DFT-LDA predicts that AlB3N4 (P-4m2) (+3% biaxial strain in the (110) plane) has an electron effective mass of 0.48 mₑ.

WC gives Ga$_4$InP$_5$ (Imm2) (+3% uniaxial strain along [100]) an electron effective mass of 0.08 mₑ.

GGA-PBEsol predicts that HfO$_6$Sc$_2$Sr (Imm2) (+0.75% biaxial strain in the (001) plane) has an electron effective mass of 1.34 mₑ.

DFT-LDA predicts that AlO$_4$ScZn (R3m) (remark: doubtful) has an electron effective mass of 0.72 mₑ.

r²SCAN predicts that magnesium germanium nitride (MgGeN$_2$) (R3m) has an electron effective mass of 0.16 mₑ.

vdW-DF-cx predicts that AlN$_6$Sc$_5$ (P31m) has an electron effective mass of 0.46 mₑ.

r2SCAN+D3(BJ) gives phosphorus(V) fluoride (PF$_5$) (P6$_3$/mmc) (+4.5% shear strain between [1-100] and [0001]) an electron effective mass of 0.69 mₑ.

DFT-LDA predicts that titanium orthosilicate (TiSiO$_4$) (P$\bar{6}$m2) (remark: doubtful) has an electron effective mass of 5.83 mₑ.